Simulation summary

According to r2SCAN+SOC, the (110) surface of GeSiC (space group I4_1md) (film thickness 7.1 Å) has an IP of 5.33 eV.
At the HSE06 hybrid DFT level, Pd3Se (space group I-4) shows a density of states N(E) averaged over approximately E_F ± 0.4 eV of 0.288 states/eV per atom.
According to HSE06 hybrid DFT, Mn2Co3NiAu2N (space group Fmm2) has a density of states N(E) averaged over approximately E_F ± 0.4 eV of 0.337 states/eV per atom, a spin polarisation near the Fermi level of -28.75 % and a largest local spin magnetic moment μ_spin of 3.533 μ_B.
At the r2SCAN+SOC level, Pd5Au2Zn2 (space group C2/m) shows a density of states N(E) averaged over approximately E_F ± 0.2 eV of 0.399 states/eV per atom.
According to HSE06 hybrid DFT, the (110) surface of TaNb9 (space group P4/mmm) (4.6 Å film) has a density of states N(E) averaged over approximately E_F ± 0.2 eV of 0.841 states/eV per atom.
At the DFT (PBEsol) level, a Sn substitutional on Al (Sn_Al) (site 2 of 3) in Y2AgAl8 (space group Cmmm) (1 out of 24) shows a density of states N(E) averaged over approximately E_F ± 0.4 eV of 0.382 states/eV per atom.
According to HSE06 hybrid DFT, Sr2UCuAgS5 (space group Cm) has a largest local spin magnetic moment μ_spin of 2.056 μ_B.
According to DFT (PBEsol), the (100) surface of PbSnSe2 (space group P4/nmm) (film thickness 8.5 Å) has an average nearest-neighbor distance ⟨d_NN⟩ of 2.802 Å, a film thickness (nucleus to nucleus) of 6.346 Å and a shortest interatomic distance of 2.770 Å.
At the SevenNet-l3i5 (machine-learned potential) level, a Pb substitutional on Ge (Pb_Ge) in A15 Cr3Ge (1 out of 8) shows an energy of substitution of 2.89 eV.
At the HISS+SOC level, a (100)-oriented film of BaPdSn3 (~10 Å thick, outermost Pd replaced by Pt) shows a calculated VBM–CBM gap of 0.00 eV.
According to r2SCAN meta-GGA, the neutral H interstitial (H_i) in Pd3As (space group P1) (32-atom simulation cell) has a maximum displacement of a host atom from its unrelaxed position of 0.066 Å.
According to rev-vdW-DF2, S substituting for N (site 2 of 2) in TaCrN (space group P31m) (1 in 9) has a density of states N(E) averaged over approximately E_F ± 0.4 eV of 0.708 states/eV per atom.
According to r2SCAN+SOC, YPtSn (space group P31m) has a density of states N(E) averaged over approximately E_F ± 0.4 eV of 0.318 states/eV per atom.
According to PET-OMAD-S (machine-learned potential), Ti2Pt6Cu3Ag (space group Cm) has an incompressibility of 205 GPa.
According to r2SCAN+SOC, the (10-10) surface of MgYAl (space group P6_3/mmc) (film thickness 8.7 Å) (remark: doubtful: it includes the strain energy of another functional's geometry) has a γ_surf of 1.48 J/m2.
At the TASK level, Cl substituting for O (site 3 of 3) in Y2V2O7 (space group C2/m) (1 in 21) shows a cell spin magnetic moment of 7 μ_B and a largest local spin magnetic moment μ_spin of 1.713 μ_B.
At the r2SCAN meta-GGA level, Ti4MoWSe2Te10 (space group Cm) shows a calculated VBM–CBM gap of 0.00 eV.
According to HSE03, the (010) surface of InGaAl3Sb5 (space group Cm) (film thickness 6.6 Å) has a calculated E_g (direct) of 0.686 eV.
At the r2SCAN meta-GGA level, HfNi2As2 (space group P-3m1) shows a density of states N(E) averaged over approximately E_F ± 0.4 eV of 0.583 states/eV per atom.
According to optB86b-vdW, a Bi substitutional on Hf (Bi_Hf) in tetragonal SrHfO3 (space group I4/mcm) (1 out of 8) (remark: doubtful) has a cell spin magnetic moment of 0.007 μ_B and a largest local spin magnetic moment μ_spin of 0.001 μ_B.
At the r2SCAN+SOC level, Ti2NbRh3 (space group P4/mmm) shows a density of states N(E) averaged over approximately E_F ± 0.4 eV of 0.914 states/eV per atom.
According to PET-OMat-S (machine-learned potential), Ti4AuC2As (space group P-6m2) (remark: without LO-TO splitting) has a maximum zone-center phonon frequency (no LO-TO splitting) of 599 cm^-1.
According to MACE-MPA-0 (machine-learned potential), the neutral He interstitial (He_i) in Li9NS3 (space group Pm-3m) (52-atom simulation cell, with respect to the elemental phases) has an energy of formation of 0.01 eV.
At the HSE06 hybrid DFT level, the (0001) surface of Rh2Pt (space group P-3m1) (13.2 Å film) shows a density of states N(E) averaged over approximately E_F ± 0.2 eV of 1.045 states/eV per atom.
At the r2SCAN meta-GGA level, the (11-20) surface of CoCu3In6 (space group P3m1) (film thickness 4.5 Å) shows an average nearest-neighbor distance ⟨d_NN⟩ of 2.633 Å, a film thickness (nucleus to nucleus) of 3.087 Å and a shortest interatomic distance of 2.569 Å.
According to DFT (PBEsol), BaPt2In (space group R-3m) (remark: without LO-TO splitting) has a maximum zone-center phonon frequency (no LO-TO splitting) of 189 cm^-1.
According to HSE06 hybrid DFT, the (100) surface of KLiZnO2 (space group C2/m) (9.3 Å film) has an average nearest-neighbor distance ⟨d_NN⟩ of 2.072 Å, a film thickness (nucleus to nucleus) of 8.622 Å and a shortest interatomic distance of 1.726 Å.
According to PET-OMat-S (machine-learned potential), a neutral vacant Ge site (Vac_Ge) (3-fold site) in Ge2SbS3 (space group P-1) (36-atom simulation cell, with respect to the elemental phases) (remark: doubtful: it includes the strain energy of another functional's geometry) has an energy of formation of 0.82 eV.
According to PBEsol+D3, the (100) surface of Ca2ZnNAs (space group P2_1/m) (film thickness 12.7 Å) has an electron affinity of 1.19 eV.
At the HSE06 hybrid DFT level, the (010) surface of Cu2HgSiSSe3 (space group Cm) (12.0 Å film) shows an electron affinity of 4.58 eV.
According to r2SCAN meta-GGA, a neutral vacant Nb site (Vac_Nb) (site 2 of 2) in Nb2WSe2Te4 (space group P3m1) (36-atom simulation cell) has a density of states N(E) averaged over approximately E_F ± 0.4 eV of 0.449 states/eV per atom.
At the DFT (PBEsol) level, Gd2CoAl4Ge2 (space group I4/mmm) shows a volume per atom of 18.2 Å³ per atom.